{"formula": "(100) face of bare copper", "case": "ordered monolayer of the thiol C6HF5S (R-SH → RS* + ½ H2, R = pentafluorophenyl), 3.16 molecules per nm², 2 per cell", "xc": "rev-vdW-DF2", "remark": "this kind of calculation missed its lab check; without the metal adatoms that real thiolates bind; such changes were mostly too negative", "work function difference (coated minus uncoated) [eV]": 0.31}
{"formula": "(110) MgF2 surface", "case": "reaction Mg* + 2 F* + 2 NMe3(g) → Mg vacancy + MgF2(NMe3)2(g) at a top Mg atom (originally bonded to 5 F), 1.58 nm² cell", "xc": "ωB97M-V//r²SCAN+rVV10", "remark": "not checked against measurements", "overall ΔE per removed atom [eV]": 3.46}